When Ta3V3B8 (#8) is calculated with LDA, the density of states within about 0.4 eV of the Fermi energy is 0.353 states/eV per atom.

When Ge5S2Se3 (#71) (pressure: 1 GPa) is calculated with MACE-MPA-0 (machine-learned potential), the mean atomic volume is 21.4 Å^3/atom.

When W4Se3Te5 (#156) is calculated with r2SCAN+rVV10, the theoretical band-gap energy is 0.74 eV.

We ran PBEsol on LaSc2S4Br (#123) (+4.5% shear, axes [001] and [100]) and found that its directional harmonic mean hole mass ⟨1/m_h*⟩⁻¹ is 0.612 m₀, its strain-induced change in total energy is 1.217 meV/atom and its shear stress is 0.309 GPa.